formula & space group & system & theory & remark & quadrupolar coupling constant of ⁹¹Zr [MHz] \\
\hline
monoclinic ZrO2 & P21/c & F on O's site next to Nb on Zr's site, charge +1, spin 1/2, on the O site with 3 Zr at a mean 2.09 Å, about C1 symmetry, nucleus: Zr with 7 O at 2.05 to 2.26 Å, 3.4 Å from the atom with the most spin & DD-PBE0 on HSE06 geometries & not checked against measurements & -26.3 \\